Calculated properties

1. orthorhombic Tm2RuCo2Si5 in Ibam, orthorhombic: PBE unit-cell edge length a 9.457 Å, lattice parameter b 11.34 Å, c-axis lattice parameter 5.645 Å